Computed values

indium monotelluride in P6$_{3}$/mmc by the study of doping limits (r2SCAN+rVV10, against HSE06's band edges) => p-type dopability limit above the valence band edge -0.81 eV
ZnCdTe$_{2}$ in I-42d by the study of doping limits (r2SCAN, against HSE06's band edges) => p-type dopability limit above the valence band edge -0.41 eV, CBM energy minus n-type Fermi-level pinning energy -0.07 eV
MgSiSeS2 in Cmc21 by the study of doping limits (r2SCAN+rVV10, against HSE06's band edges) => p-type dopability limit above the valence band edge 0.57 eV, CBM energy minus n-type Fermi-level pinning energy 0.34 eV, lower of the n-type and p-type doping limits 0.34 eV
aluminum monotelluride in R-3m by the study of doping limits (r2SCAN+rVV10, against HSE06's band edges) => p-type dopability limit above the valence band edge -0.79 eV